Formula & Symmetry & Case & Functional & Remark & Result & measured \\
\hline
trigonal Ag₂Au & P3̄m1, #164 & - & r²SCAN-L & - & electronic DOS in a window of about ±0.2 eV centered on the Fermi energy 0.275 states/eV per atom; avg. Fermi velocity v_F 13.06 10⁵ m/s & - \\
tetragonal BaSr₂Ca₃ & P4/mmm, #123 & +2% biaxial strain in the (100) plane, other dimensions held & GGA-PBEsol & - & electronic DOS in a window of about ±0.2 eV centered on the Fermi energy 1.501 states/eV per atom; E_strain 3.323 meV/atom; mean biaxial stress (tension positive) 0.524 GPa & - \\
Zn8AlGa & C2/m & -1.5% biaxial strain in the (001) plane, other dimensions held & HSE & doubtful: it relaxed to a cell whose proportions differ from the given one's by over 8% & electronic DOS in a window of about ±0.2 eV centered on the Fermi energy 0.238 states/eV per atom; E_strain 3.819 meV/atom; mean biaxial stress (tension positive) -2.716 GPa & - \\
tetragonal FeGeAl & I4mm, #107 & - & GGA-PBEsol & - & electronic DOS in a window of about ±0.2 eV centered on the Fermi energy 0.272 states/eV per atom; avg. Fermi velocity v_F 4.256 10⁵ m/s; spin polarization ratio near the Fermi energy 58.08 %; largest local spin magnetic moment μ_spin 1.108 μB & - \\
monoclinic Cu₄NiSn & C2, #5 & - & HSE & - & electronic DOS in a window of about ±0.2 eV centered on the Fermi energy 0.250 states/eV per atom & - \\
orthorhombic Mn₂N & Pnnm, #58 & +2% biaxial strain in the (001) plane & AM05 & - & electronic DOS in a window of about ±0.2 eV centered on the Fermi energy 0.659 states/eV per atom; spin polarization ratio near the Fermi energy -13.13 %; largest local spin magnetic moment μ_spin 2.232 μB & unstrained Mn2N (orthorhombic, Pbcn): ordered moment 1.6 μB (for Mn, 120 K) \\
hexagonal Ru₂Te & P6₃/mmc, #194 & - & DFT-LDA & - & electronic DOS in a window of about ±0.2 eV centered on the Fermi energy 0.995 states/eV per atom & - \\
hexagonal Hf₂ScN & P6₃/mmc, #194 & - & optB88-vdW & - & electronic DOS in a window of about ±0.2 eV centered on the Fermi energy 1.030 states/eV per atom & - \\
hexagonal CePt₂Al₃ & P6/mmm, #191 & on the lattice of CeNi2Al3 & DFT-LDA & - & electronic DOS in a window of about ±0.2 eV centered on the Fermi energy 0.771 states/eV per atom & - \\
Ta2Nb3Hg & Cmmm & - & r²SCAN+rVV10 & - & electronic DOS in a window of about ±0.2 eV centered on the Fermi energy 0.924 states/eV per atom & - \\
Sr & Im-3m & +0.75% biaxial strain in the (111) plane & r²SCAN+rVV10 & - & electronic DOS in a window of about ±0.2 eV centered on the Fermi energy 1.544 states/eV per atom; avg. Fermi velocity v_F 2.879 10⁵ m/s; E_strain 0.720 meV/atom; mean biaxial stress (tension positive) 0.219 GPa & - \\
tetragonal Ni₃Co₄Al & P4/mmm, #123 & on the lattice of Ti3Co4Al & r²SCAN & - & electronic DOS in a window of about ±0.2 eV centered on the Fermi energy 1.010 states/eV per atom; spin polarization ratio near the Fermi energy -69.46 %; largest local spin magnetic moment μ_spin 1.914 μB & - \\
fluorite-type LaH₂ & - & - & LDA (VWN) & - & electronic DOS in a window of about ±0.2 eV centered on the Fermi energy 0.334 states/eV per atom; avg. Fermi velocity v_F 4.875 10⁵ m/s & - \\
rhombohedral In₂CO & R3̄m, #166 & - & r²SCAN+rVV10 & - & electronic DOS in a window of about ±0.2 eV centered on the Fermi energy 0.099 states/eV per atom & - \\
YZnAl & P63/mmc & - & BEEF-vdW & doubtful: the average over energy may be far from the value at the Fermi level itself, and can even change the other way & electronic DOS in a window of about ±0.2 eV centered on the Fermi energy 0.604 states/eV per atom & - \\
LaFeCN & P4/nmm & - & GGA-PBEsol & - & electronic DOS in a window of about ±0.2 eV centered on the Fermi energy 0.400 states/eV per atom & - \\